r²SCAN with HSE06 band edges gives the H_{i} defect in NdO6Sr2Ta in P21/c (remark: 4f levels left out) a (+1/−1) thermodynamic transition level above the valence band edge of 4.03 eV and a (+1/−1) thermodynamic transition level below the conduction band edge of 1.24 eV.

HSE06 hybrid DFT predicts that N on O's site in MgTa2O6 in P42/mnm (site 4f at 0.31 0.31 0) (remark: further charges may be stable) has a (0/−1) thermodynamic transition level above the valence band edge of 1.36 eV and a (0/−1) thermodynamic transition level below the conduction band edge of 3.04 eV.

HSE06 hybrid DFT gives the V_{Se} defect in AgCu2Se4Ta in P-42m a (+1/0) thermodynamic transition level above the valence band edge of 0.05 eV, a (+1/0) thermodynamic transition level below the conduction band edge of 2.27 eV, a (0/−1) thermodynamic transition level above the valence band edge of 2.14 eV and a (0/−1) thermodynamic transition level below the conduction band edge of 0.17 eV.

r²SCAN with HSE06 band edges gives the F_{Se} defect in MgSe4Zn3 in I-42m a (+1/−1) thermodynamic transition level above the valence band edge of 2.16 eV and a (+1/−1) thermodynamic transition level below the conduction band edge of 0.52 eV.

r²SCAN with HSE06 band edges gives the Cl_{S} defect in HK2S4SbZn in P-1 (2i site at (0.01, 0.8, 0.29)) a (+1/0) thermodynamic transition level above the valence band edge of 1.93 eV, a (+1/0) thermodynamic transition level below the conduction band edge of 1.76 eV, a (0/−1) thermodynamic transition level above the valence band edge of 2.33 eV and a (0/−1) thermodynamic transition level below the conduction band edge of 1.36 eV.

r²SCAN+rVV10 with HSE06 band edges predicts that N on O's site in Bi6WO12 in R-3 (site 18f at 0.04 0.17 0.88) has a (+3/+2) thermodynamic transition level above the valence band edge of 0.88 eV and a (+3/+2) thermodynamic transition level below the conduction band edge of 2.44 eV.

r²SCAN with HSE06 band edges gives the Ba_{Sn} defect in Ba4O10Sn3 in I4/mmm (site at 0 0 0, multiplicity 2, Wyckoff letter a) (remark: further charges may be stable) a (−1/−2) thermodynamic transition level above the valence band edge of 1.49 eV and a (−1/−2) thermodynamic transition level below the conduction band edge of 1.64 eV.

HSE06 hybrid DFT predicts that Co on In's site in Ba2BiInS5 in Cmc21 has a (0/−1) thermodynamic transition level above the valence band edge of 0.28 eV and a (0/−1) thermodynamic transition level below the conduction band edge of 2.00 eV.

r²SCAN with HSE06 band edges predicts that the F_{O} defect in BCoMgO4 in Pnma (on the 8d position, fractional coordinates 0.15, 0.54, 0.28) has a (+1/0) thermodynamic transition level above the valence band edge of 2.90 eV and a (+1/0) thermodynamic transition level below the conduction band edge of 1.50 eV.

r²SCAN with HSE06 band edges predicts that Si on P's site in MgP4 in P21/c (site 4e at 0.4 0.61 0.1) has a (0/−1) thermodynamic transition level above the valence band edge of 0.10 eV and a (0/−1) thermodynamic transition level below the conduction band edge of 1.10 eV.

HSE06 hybrid DFT predicts that the Mg_{Ga} defect in Ga2O8Si2Sr in C2/c (8f (0.13, 0.07, 0.88)) (remark: further charges may be stable) has a (0/−1) thermodynamic transition level above the valence band edge of 1.07 eV and a (0/−1) thermodynamic transition level below the conduction band edge of 4.79 eV.

r²SCAN+rVV10 with HSE06 band edges gives the Se_{Al} defect in Al2MgSe4 in R-3m (remark: further charges may be stable) a (0/−1) thermodynamic transition level above the valence band edge of 0.75 eV, a (0/−1) thermodynamic transition level below the conduction band edge of 1.33 eV, a (−1/−3) thermodynamic transition level above the valence band edge of 1.72 eV and a (−1/−3) thermodynamic transition level below the conduction band edge of 0.36 eV.

HSE06 hybrid DFT predicts that the (Zr_{Si}–As_{Si}) defect complex in α-quartz silica in P3221 (remark: the host may rearrange around As_Si–Zr_Si(-1)) has a (+1/−1) thermodynamic transition level above the valence band edge of 4.02 eV and a (+1/−1) thermodynamic transition level below the conduction band edge of 3.76 eV.

HSE06 hybrid DFT gives the Al_{Mg} defect in CdMgP4Si2 in I-4 a (+1/0) thermodynamic transition level above the valence band edge of 2.07 eV and a (+1/0) thermodynamic transition level below the conduction band edge of 0.04 eV.

DD-RSH-CAM predicts that the Nb_{Sn} defect in 2H-tin disulfide has a (+1/0) thermodynamic transition level above the valence band edge of 1.24 eV, a (+1/0) thermodynamic transition level below the conduction band edge of 1.46 eV, a (0/−1) thermodynamic transition level above the valence band edge of 2.41 eV and a (0/−1) thermodynamic transition level below the conduction band edge of 0.28 eV.

DD-RSH-CAM predicts that the V_{Rb} defect in Rb2S4SrTh in P2/m (site at 0 0 0, multiplicity 1, Wyckoff letter a) (remark: further charges may be stable) has a (+1/−1) thermodynamic transition level above the valence band edge of 0.72 eV and a (+1/−1) thermodynamic transition level below the conduction band edge of 3.32 eV.

HSE06 hybrid DFT gives the (Si_{Y}–Ge_{Y}) defect complex in cubic yttrium oxide (remark: the host may rearrange around Ge_Y–Si_Y(+4)) a (+4/+3) thermodynamic transition level above the valence band edge of 0.22 eV and a (+4/+3) thermodynamic transition level below the conduction band edge of 5.43 eV.

HSE06 hybrid DFT gives the Si_{Ga} defect in Al7GaO12 in R-3 a (+1/−1) thermodynamic transition level above the valence band edge of 6.54 eV and a (+1/−1) thermodynamic transition level below the conduction band edge of 0.91 eV.

r2SCAN meta-GGA predicts that the (H_{i}–Al_{C}) defect complex in diamond (carbon) has a (0/−1) thermodynamic transition level above the valence band edge of 3.70 eV and a (−1/−2) thermodynamic transition level above the valence band edge of 4.31 eV.

HSE06 hybrid DFT gives the Ti_{i} defect in B-tantalum pentoxide (remark: further charges may be stable) a (+4/+3) thermodynamic transition level above the valence band edge of 3.29 eV, a (+4/+3) thermodynamic transition level below the conduction band edge of 1.41 eV, a (+3/+2) thermodynamic transition level above the valence band edge of 3.86 eV, a (+3/+2) thermodynamic transition level below the conduction band edge of 0.84 eV, a (+2/+1) thermodynamic transition level above the valence band edge of 4.14 eV and a (+2/+1) thermodynamic transition level below the conduction band edge of 0.57 eV.

r²SCAN with HSE06 band edges predicts that the Cl_{i} defect in AgBiCl2S in Cmcm has a (+1/−1) thermodynamic transition level above the valence band edge of 0.79 eV and a (+1/−1) thermodynamic transition level below the conduction band edge of 1.17 eV.

DD-RSH-CAM predicts that the P_{Si} defect in K-phase NO2SiY in C2/c (8f (0.08, 0.17, 0.63)) (remark: By its imaginary polar vibration the perfect crystal would distort at 0 K, and these numbers are for the undistorted form) has a (+1/−1) thermodynamic transition level above the valence band edge of 5.50 eV and a (+1/−1) thermodynamic transition level below the conduction band edge of 1.61 eV.

r²SCAN with HSE06 band edges predicts that Al vacancy in calcium ferrite-type MgAl2O4 in Pnma (site 4c at 0.06 0.25 0.38) (remark: further charges may be stable) has a (−2/−3) thermodynamic transition level above the valence band edge of 2.94 eV and a (−2/−3) thermodynamic transition level below the conduction band edge of 4.19 eV.

PBE0 gives the (Ta_{Hf}–La_{Hf}) defect complex in o-hafnium oxide in Pca21 (remark: some electrons of La_Hf–Ta_Hf(-4) may be the host's own; La_Hf–Ta_Hf(-4) may not be converged; some electrons of La_Hf–Ta_Hf(-5) may be the host's own; La_Hf–Ta_Hf(-5) may not be converged) a (−4/−5) thermodynamic transition level above the valence band edge of 6.12 eV.